Simulation summary

When Ag3 Fe4 Pt2 in Imm2, no. 44 is calculated with PET-OMat-S (machine-learned potential), the ΔEf is 0.11 eV atom⁻¹. We ran DFT-r2SCAN on Hf3Ta3Si4 in Amm2 (-1% uniaxial strain along [100]) and found that its maximum first-shell Ta–neighbour separation r_max is 2.715 angstrom and its average strain perpendicular to the loading direction is 0.275 %. When Ni1 Ru1 W2 in P4/mmm, no. 123 is calculated with DFT (LDA), the volume is 13.5 Å3/atom. We ran DFT-PBEsol on UBi2O6 in P-3m1 (+1% biaxial strain in the (0001) plane) and found that its static εr is 42.4.